Simulation summary

We ran PBEsol ΔSCF on r2SCAN+rVV10 geometries on a C atom (in C4H11O3Ti; bonded to 2 H, O and C; one of 2 alike) of the adsorbed product of the step O-Ti(OEt)3* + H2O → O-Ti(OH)(OEt)2* + EtOH (earlier: Ti(OEt)4 monomer binds at O-H and loses OEt as EtOH) on anatase TiO2(001) hydroxylated to 4.7 terminal OH groups/nm² (areal coverage of 0.78 per square nanometer) (remark: not checked against measurements; the real surface's full reconstruction is left out; the product may have lower forms) and found that its core-level C 1s binding-energy shift (relative to C bonded to 2 H, O and C in gaseous Ti(OEt)4) is -0.30 eV.

When a C atom (in C2H5Zn; bonded to 3 H and C) of the adsorbed product of the step ZnEt2 → ZnEt* + Et* on clean InP(110) surface (areal coverage of 0.68 per square nanometer) is calculated with PBEsol ΔSCF on r2SCAN+rVV10 geometries (remark: not checked against measurements; the product may have lower forms), the C 1s core-level shift (CLS) relative to C bonded to 3 H and C in gas-phase ZnEt2 is -0.79 eV.